Calculations on CsLiCdTe2 (I-4m2) with DFT-r2SCAN yield a formation energy from the elements of -1.08 eV per atom.
With r2SCAN+D3(BJ)-ATM, we obtain for Y2InSn2 (P4/mbm) a formation energy from the elements of -0.69 eV per atom.
Calculations on Ca2AuBi (Fm-3m) with DFT-HSE06 (remark: doubtful: it includes the strain energy of another functional's geometry) yield a formation energy from the elements of -0.87 eV per atom.
Calculations on Nb2WSi3Ge3 (C2) with AM05 (remark: doubtful: it includes the strain energy of another functional's geometry) yield a formation energy from the elements of -0.44 eV per atom.
With MACE-MPA-0 (machine-learned potential), we obtain for Sn3Se4 (C2/m) a formation energy from the elements of -0.36 eV per atom.
Calculations on ScVAu4 (P4/mmm) with DFT-HSE06 (remark: doubtful: it includes the strain energy of another functional's geometry) yield a formation energy from the elements of -0.56 eV per atom.
With rev-vdW-DF2, we obtain for Sn4Cd3HgSe8 (R3m) a formation energy from the elements of -0.28 eV per atom.
With PET-MAD-S 1.6 (machine-learned potential), we obtain for Cu4As (I4/m) a formation energy from the elements of 0.06 eV per atom.
With DFT-PBEsol, we obtain for CaLaPTe (R3m) a formation energy from the elements of -1.56 eV per atom.
With r2SCAN+rVV10, we obtain for CaBi2O4 (C2/m) a formation energy from the elements of -1.90 eV per atom.
Calculations on Hf5MoSi4 (P4/m) with mBEEF yield a formation energy from the elements of -0.74 eV per atom.
With DFT (LDA), we obtain for Ti3NbFe2 (P4/mmm) (remark: doubtful: it includes the strain energy of another functional's geometry) a formation energy from the elements of -0.31 eV per atom.
With PET-OMat-S (machine-learned potential), we obtain for BaP3 (C2/m) a formation energy from the elements of -0.69 eV per atom.
Calculations on RhCoCuAl3 (Amm2) with DFT-r2SCAN yield a formation energy from the elements of -0.62 eV per atom.
In the lab, AgGaTe2 (I-42d) shows a formation enthalpy of -140.2 kJ/mol. With DFT-PBEsol, we obtain for AgGaTe2 (R3m) a formation energy from the elements of -0.14 eV per atom.
With PET-OMat-S (machine-learned potential), we obtain for HfZr7Fe2Ni2As4 (Cm) a formation energy from the elements of -0.77 eV per atom.
Calculations on RhSn2 (I4/mcm) with PET-OMat-S (machine-learned potential) yield a formation energy from the elements of -0.41 eV per atom.
With DFT-PBEsol, we obtain for Ba5Ta3NbO15 (P3m1) a formation energy from the elements of -3.13 eV per atom.
With DFT-r2SCAN, we obtain for HfCuZn (P-6m2) a formation energy from the elements of -0.19 eV per atom.
With DFT (LDA), we obtain for Hf3S5Te (P31m) (remark: doubtful: it includes the strain energy of another functional's geometry) a formation energy from the elements of -1.53 eV per atom.
Calculations on K2HfHF5 (Amm2) with DFT-PBEsol yield a formation energy from the elements of -2.88 eV per atom.
Calculations on Ba3Ru2O8 (R-3m) with DFT-PBEsol yield a formation energy from the elements of -1.87 eV per atom.
Calculations on HfZr3O8 (Pm) with DFT-PBEsol yield a formation energy from the elements of -3.52 eV per atom.
Calculations on BaYAgSe3 (Cmcm) with DFT (LDA) (remark: doubtful: it includes the strain energy of another functional's geometry) yield a formation energy from the elements of -1.67 eV per atom.